Calculated properties

Formula  Space group  Case  Theory  Result
intermetallic CoPd2Ni6  C2/m  -  EAM (force field)  cell volume per atom 11.9 Å³/atom
intermetallic Ni2AuZn  P4/mmm  P = 5 GPa  LDA (VWN)  D(E) averaged from about 0.2 eV below to about 0.2 eV above EF 1.115 states/eV per atom; mean Fermi velocity ⟨vF⟩ 2.525 10⁵ m/s; maximum local spin moment 0.000 Bohr magnetons
Sr2LaO3F  P4/nmm  -  HSE06 hybrid DFT  formation energy per atom -3.10 eV atom⁻¹
magnesium cadmium zinc selenide Mg2Cd2ZnSe5  Imm2  -  GGA-PBEsol  extinction coefficient κ (λ = 193 nm) 1.615
InGa3Al4N2As6  Cm  -  r2SCAN meta-GGA  formation energy per atom -0.35 eV atom⁻¹
strontium cobalt osmium oxide Sr2CoOsO6  I4/m  -  HSE06 hybrid DFT  maximum local spin moment 2.715 Bohr magnetons
uranium iron carbide UFe4C4  I4/m  -  mBEEF  D(E) averaged from about 0.2 eV below to about 0.2 eV above EF 0.582 states/eV per atom; degree of spin polarisation around EF 38.47 %; maximum local spin moment 1.200 Bohr magnetons
intermetallic RuPtAl2  P4/mmm  -  r2SCAN meta-GGA  theoretical density 10.69 g/cm3; average nearest-neighbor distance ⟨dNN⟩ 2.606 Å; cell parameter a 4.177 Å; c-axis length 3.118 Å; average Ru-site bond length (12 nearest neighbors) 2.722 Å